DFT results

amorphous InGaZnO₄ with a low mass density of 5.53 g cm⁻³, Ga atom (bonded to 4 O; 3.36 Å from the defect) at an O vacancy (charge +2; the missing O was bonded to 1 In and 3 Zn; nearest metals Zn at 2.1 Å, In at 2.2 Å, Zn at 2.7 Å, Zn at 2.8 Å and Ga at 3.3 Å); LAK on r2SCAN geometries (remark: such values missed their lab check; a learned potential made the glass; the sign means little, as η is near 1); nuclear quadrupole coupling constant C_Q of ⁷¹Ga: -18.9 MHz